- Ni2GeO4 (Fd-3m): r²SCAN+U calculated direct band gap 2.82 eV